First-principles data

Crystal & System & Method & Remark & Quadrupole coupling C_Q of ¹¹⁵In [MHz] \\
\hline
InGaZnO$_{4}$ in a low-density amorphous state at 4.75 g/cm³ & In atom (bonded to 4 O; to 5 O without the defect; 2.37 Å from the defect) at an O vacancy holding one H (charge +1; as H on metal; the missing O was bonded to 2 In and 1 Ga; nearest metals Ga at 1.7 Å, In at 2.0 Å, In at 2.4 Å, Ga at 3.3 Å and Zn at 3.8 Å) & HSE06 on r²SCAN geometries & such values missed their lab check, which had only other elements; a learned potential made the glass & -436 \\